- pristine rhodium (111) substrate, surface Rh atom (bonded to 9 Rh, and to N of the adsorbate; 0.1 Å above the adsorbate-free surface's top heavy atom; one of 2 alike) beside the adsorbed product of the step SiMe3(NMe2) → SiMe3* + NMe2*, areal coverage of 1.01 per square nanometer: r2SCAN ΔSCF on r2SCAN+rVV10 geometries (remark: its lab check passed, but had no case like this; the product may have lower forms) Rh 3d5/2 core-level binding energy (CLBE, Fermi-level reference, aligned to one measured peak) 307.16 eV, Rh 3d5/2 CLS relative to the substrate component -0.06 eV, initial-state contribution to the substrate-referenced rhodium 3d5/2 binding-energy shift -0.23 eV, final-state term of ΔEB(Rh 3d5/2) relative to the substrate peak 0.17 eV